Computed values

r²SCAN on HSE06 geometries predicts that Ca substituting for Al adjacent to C substituting for N (CaAl–CN) in aluminium nitride (charge -1, spin 1/2, about C3v symmetry, nucleus: Al with 4 N at 1.87 to 1.89 Å, 4.16 Å from the atom with the most spin, mean of 6 alike) (remark: the isotropic part lacks core polarization) has a ²⁷Al Fermi contact coupling A_iso of 1.21 MHz and a b(²⁷Al) = (A_∥ − A_iso)/2 of 0.51 MHz.